First-principles data

With r2SCAN, we obtain for the (211) La₁₂Ni₆Zn surface (Im3̄) (spin polarization neglected) a work function Φ of 2.7 eV.
Calculations on the (301) FeCo₈ surface (I4/mmm) with r2SCAN yield a work function Φ of 4.9 eV.
With r2SCAN, we obtain for the (001) KCu₄S₃ surface (P4/mmm) a work function Φ of 1.7 eV.
With r2SCAN, we obtain for the (312̄) Sc₄TiN₅ surface (C2/m) a work function Φ of 2.5 eV.
With r2SCAN, we obtain for the (331) MnCu₂Ag surface (Fm3̄m) a work function Φ of 4.3 eV.
Calculations on the (101̄0) Ti₄SiN₃ surface (P6₃/mmc) with PBEsol yield a work function Φ of 3.3 eV.
Calculations on the (011) Tb₂Rh₃Ga₅ surface (Ibam) with r2SCAN yield a work function Φ of 4.0 eV.
With r2SCAN, we obtain for the (20-1) surface of Mn3Pd7 (C2/m) a work function Φ of 4.6 eV.
With r2SCAN, we obtain for the (113) Fe₅Ni₇ surface (P4/mmm) a work function Φ of 5.0 eV.
With r2SCAN, we obtain for the (111) VPt₄ surface (Cmmm) a work function Φ of 4.7 eV.
With r2SCAN, we obtain for the (107) surface of MoSi2-type Ti2Pd (I4/mmm) a work function Φ of 3.8 eV.
With r2SCAN, we obtain for the (110) TiIrGe surface (Ima2) a work function Φ of 4.3 eV.
With r2SCAN, we obtain for the (120) TiFeSi surface (P6̄2m) a work function Φ of 3.6 eV.
With r2SCAN, we obtain for the (101) Co₃Al₂Sn₂ surface (Immm) a work function Φ of 4.7 eV.
With r2SCAN, we obtain for the (112) Mg₂MnGa₃ surface (Cmcm) a work function Φ of 3.8 eV.
With r2SCAN, we obtain for the (221) ordered Ba₀.₅Sr₀.₅MoO₃ surface (Fm3̄m) a work function Φ of 3.5 eV.
With r2SCAN, we obtain for the (001) θ-iron carbide surface a work function Φ of 4.5 eV.
As measured, the (100) surface of Fe (Im-3m) has a work function of 4.6 eV (single crystal, (100) face, recommended from several methods). Calculations on the (100) bcc iron surface (Im3̄m) with r2SCAN yield a work function Φ of 3.7 eV.
With r²SCAN+rVV10, we obtain for the (0001) PtAgBi₂ surface (P3̄m1) a work function Φ of 4.0 eV.
With r2SCAN, we obtain for the (107) Sr₂Cu₆P₅ surface (I4/mmm) a work function Φ of 3.8 eV.
With r2SCAN, we obtain for the (101̄0) HfMoP surface (P6̄2m) a work function Φ of 3.9 eV.
Calculations on the (010) Zr₃NiO surface (Cmcm) (spin polarization neglected) with PBEsol yield a work function Φ of 3.6 eV.
Calculations on the (111) Ni₂TaGa surface (Fm3̄m) (spin polarization neglected) with r2SCAN yield a work function Φ of 4.9 eV.
With r2SCAN, we obtain for the (211) surface of La2InGe2 (P4/mbm) a work function Φ of 3.4 eV.
With r2SCAN, we obtain for the (110) Y₃Ag surface (Pnma) a work function Φ of 3.3 eV.
With r2SCAN, we obtain for the (10-12) surface of ScHf2N3 (P-3m1) a work function Φ of 1.9 eV.
With r2SCAN, we obtain for the (011) surface of La3Pd4Zn4 (Immm) a work function Φ of 3.0 eV.
With r2SCAN, we obtain for the (112̄0) Ti₅NbFe₄ surface (R3̄m) (spin polarization neglected) a work function Φ of 4.3 eV.
With r2SCAN, we obtain for the (321) Re₂Be surface (I4/mcm) a work function Φ of 4.6 eV.
With r²SCAN+rVV10, we obtain for the (111) CaGeN surface (P4/nmm) a work function Φ of 3.2 eV.
Calculations on the (110) HoVB₄ surface (Pbam) with r2SCAN yield a work function Φ of 3.8 eV.
With r²SCAN+rVV10, we obtain for the (012) Sm₄AlSe₂ surface (Cmcm) a work function Φ of 3.6 eV.